Calculated properties

Crystal; Case; Functional; Remark; log10(reaction probability per collision from the gas) at 300 °C, site blocking by the layer ignored
CH3OH* → CH2OH* + H* on EtCp-precovered Ir(111) (1.9 EtCp/nm²); surface cell area 1.61 nm²; harmonic transition-state theory on rev-vdW-DF2; "this method missed its lab check on clean surfaces' barriers; any barrier to entering the layer is left out"; -4.2
HCOOH* dissociation to COOH* and H* on the Ru(0001) surface at a Cp precoverage of 1.3 nm⁻²; surface cell area 1.59 nm²; harmonic transition-state theory on r2SCAN+rVV10//rev-vdW-DF2; "the same calculation in rev-vdW-DF2 missed its lab check on clean surfaces' barriers; any barrier to entering the layer is left out"; 0.0